SiO<sub>2</sub>/Si(001) (model 3), Si dangling bond (backed by three Si, a centre of the Pb family) with Al in place of the Si near the interface, 0.9 Å on the silicon side of interface no. 1 by HISS (remark: one site in one model; one charge is only metastable; the same calculation in HSE06 missed its lab check) => E<sub>t</sub> − E<sub>v</sub> (0/-1), Si 1.76 eV